DFT results

Task: estimate the PBEsol on HSE06 geometries result for the V_La-Si_La associate in A-type lanthanum(III) oxide (charge -1, spin 1/2, about C1 symmetry, nucleus: Si with 4 O at 1.63 to 1.68 Å and 1 La at 3.25 Å, part of the defect, 3.85 Å from the atom with the most spin) (remark: this charge is never the stable one).
Answer: local spin population from Voronoi analysis 0.000 electrons

Q: What does HSE06 on r²SCAN geometries give for interstitially incorporated Ag in amorphous La2Si2O7 (total charge -1, EF halfway between the band edges, sample mean over cells with the metal at each cell's lowest-energy site) (remark: not checked against measurements; a learned potential made the glass)?
A: The solution energy relative to an isolated Ag atom is 1.03 eV.

Q: What does ωB97M-V/SMD//B3LYP-D4 with no outer waters give for the aqueous conversion of [Hf(C2O4)2(OH)(H2O)2]⁻ (pentagonal bipyramidal, singlet, ligand bound by 4 carboxyl O) to [Hf(C2O4)2(OH)(H2O)3]⁻ (dodecahedral, singlet, ligand bound by 4 carboxyl O) (balanced by liquid water; ligand, in any protonation state: oxalate) (remark: not checked against measurements)?
A: The standard-state Gibbs free energy change (25 °C) is 22.8 kJ mol⁻¹.

Task: estimate the HISS result for missing oxygen atom in the amorphous In2O3 network (sample #6, 180 atoms) (remark: a learned potential made the glass; not checked against measurements).
Answer: defect level +2/0 below EC (positive = below the CBM), with each charge state at its minimum-energy site -0.36 eV

Q: What does RPBE//rev-vdW-DF2 give for MoH2Cp2 adsorbed on Mo(110) (remark: the same calculation in rev-vdW-DF2 missed its lab check; an adsorbate's ring lies on the surface, and has nearly left its metal; some starts fell apart, so it may be short-lived)?
A: The surface binding energy of the adsorbate, Eb (negative if bound) is -2.34 eV and the formation energy referenced to solid Mo and gas-phase CH4 and H2 is 10.77 eV.

Task: estimate the transition-state theory on PBEsol result for In/Rh(111) (single adatom, B step, triangular microfacet) (remark: the same calculation in r2SCAN+rVV10 missed its lab check on barriers; the prefactor is assumed, and may be tenfold off).
Answer: exchange rate per path for step descent at 25 °C 1.2 s⁻¹, exchange rate per path for step descent at 100 °C 320 s⁻¹, exchange rate per path for step descent at 250 °C 180000 s⁻¹ and exchange rate per path for step descent at 400 °C 6e+06 s⁻¹

Q: What does PBEsol give for Ni_i in α-aluminium oxide (zero net charge)?
A: The Ni self-force constant along the softest principal axis is 6.7 eV/Å², the on-site IFC of Ni (intermediate axis) is 14.7 eV/Å² and the on-site spring constant k_max of nickel in the direction of greatest stiffness is 29.7 eV/Å².

Q: What does rev-vdW-DF2 on r²SCAN+rVV10 geometries give for one N atom on free-standing monolayer h-BN with a single B vacancy whose 3 rim atoms are replaced by O (remark: barely checked against measurements; a lower state that displaces an atom of the sheet isn't counted)?
A: The BE at the most stable site (vs. gas-phase atom, positive if bound) is 0.81 eV.

Task: estimate the ωB97M-V/C-PCM//B3LYP-D4 result for NH4⁺-assisted Si–N cleavage by aqueous HF2⁻ in the Si(CH3)2(NH2)-NHSiH3 model of SiCN (1 M pre-complexed etchant, +3 explicit H2O, associative route) (remark: this method missed its lab check).
Answer: Gibbs free energy of association of the separated reactants into the reactant complex at 25 °C 23.6 kJ mol⁻¹, ΔG‡(TS1) vs. separated reactants (Si–F formation, 25 °C) 41.4 kJ mol⁻¹, Gibbs free energy of the first intermediate (adduct) relative to the separated reactants at 25 °C -7.9 kJ mol⁻¹, free energy of intermediate 2 (an adduct) with respect to the isolated reactants at 25 °C 29.9 kJ mol⁻¹, Gibbs energy ΔG of the Si–N bond-breaking transition state TS3 at 25 °C referenced to infinitely separated reactants 27.8 kJ mol⁻¹ and ΔGPC relative to isolated reactants (T = 25 °C) -10.6 kJ mol⁻¹

Q: What does r2SCAN give for an O atom (bonded to 2 In and 1 Ga; 2.36 Å from the defect) at interstitial H (charge -1; as a hydroxyl; nearest metals Ga at 2.3 Å, In at 2.5 Å, In at 2.5 Å, In at 2.8 Å and Ga at 3.1 Å) in amorphous In-Ga-O with In:Ga = 1:2 (remark: not checked against measurements; a learned potential made the glass; metals trap two of the electrons, and in HSE06 such forms are almost never as stable as charge +1; includes a lasting rearrangement of the glass; without the cell's charged background, about 0.2 eV higher per unit of positive charge; with the core hole its sign may differ)?
A: The ΔEB(O 1s, initial state) with respect to the pristine-film O average is -0.42 eV and the initial-state O 1s core-level binding energy shift relative to the same atom in the defect-free structure is 0.47 eV.

Q: What does RPBE on rescaled r²SCAN geometries give for a free-standing (001) slab, 0.57 nm thick, of tantalum monophosphide (TaP) (space group I41md, No. 109) (thickness: 4 atomic layers, termination: asymmetric (Ta on top), adsorbate: H (ordered, top side only), coverage: 9 atoms/nm²) (remark: not checked against measurements; the relaxation wasn't fully converged)?
A: The hydrogen adsorption energy ΔE_ads per adatom (referenced to ½ H2, negative if favorable, without zero-point correction) is -0.90 eV.

Q: What does RPBE on r²SCAN geometries give for the recoil ejection of SiBr3 from the surface of surface formed when 8.5 Br atoms per nm² are added to clean Si(100) with p(2×2) dimer buckling (whole SiBr3 group kicked along the outward surface normal, 1 Si–Si bond to the surface, group's Si atom 1.48 Å below the topmost atom, 1.18 nm² cell, 0 K) (remark: the same calculation in r2SCAN missed its lab check on differences between elements' cohesive energies)?
A: The unrelaxed removal energy of neutral SiBr3 (all atoms fixed) is 1.49 eV.